Sn3Pt2S8Se2 in P3m1, -1% uniaxial strain along [11-20] by r2SCAN+D3(BJ) -> energy relative to the unstrained cell 0.936 meV/atom, uniaxial stress, positive in tension -1.373 GPa
CaPdAlSi₂ in I4̄m2, (100)-plane biaxial strain: +3.6% by SevenNet-l3i5 (machine-learned potential) -> energy relative to the unstrained cell 20.72 meV/atom, mean in-plane stress, positive in tension 4.928 GPa
HgMg₃Te₄ in Amm2, uniaxial strain ε = -2% along [001] by r²SCAN -> energy relative to the unstrained cell 0.920 meV/atom, uniaxial stress, positive in tension -0.416 GPa
A-type Y₂O₃, (0001)-plane biaxial strain: +0.8% by PET-MAD-S 1.6 (machine-learned potential) -> energy relative to the unstrained cell 1.601 meV/atom, mean in-plane stress, positive in tension 2.315 GPa
Ba₂HfS₂Se₂ in I4/mmm, (001) biaxial strain, ε_∥ = +2.4%, ε_⊥ = 0 by PBEsol -> energy relative to the unstrained cell 14.62 meV/atom, mean in-plane stress, positive in tension 3.346 GPa
zinc-blende MgSe in F-43m, +1% biaxial strain in the (110) plane by LDA -> energy relative to the unstrained cell 1.093 meV/atom, mean in-plane stress, positive in tension 0.796 GPa
ScGaAl₂N₄ in R3m, (0001)-plane biaxial strain: +1.5% by PBEsol -> energy relative to the unstrained cell 5.900 meV/atom, mean in-plane stress, positive in tension 5.561 GPa
cubic perovskite BaFeO₃, (111)-plane biaxial strain: -1.2% by PET-OMat-S (machine-learned potential) -> energy relative to the unstrained cell 3.268 meV/atom, mean in-plane stress, positive in tension -3.425 GPa
Ga₂Al₅P₄Sb₃ in R3m, (112̄0)-plane biaxial strain: +1.5% by SevenNet-l3i5 (machine-learned potential) -> energy relative to the unstrained cell 3.941 meV/atom, mean in-plane stress, positive in tension 1.703 GPa
Li₃Tl₂Br₅ in C2/m, (001)-plane biaxial strain: +0.5% by optB88-vdW -> energy relative to the unstrained cell 0.167 meV/atom, mean in-plane stress, positive in tension 0.191 GPa
Pb₂SnS₃ in Immm, (010)-plane biaxial strain: +1.5% by SCAN -> energy relative to the unstrained cell 5.482 meV/atom, mean in-plane stress, positive in tension 2.186 GPa
Mg3ZnO4 in Pm-3m, +1% biaxial strain in the (001) plane by r²SCAN -> energy relative to the unstrained cell 1.739 meV/atom, mean in-plane stress, positive in tension 3.086 GPa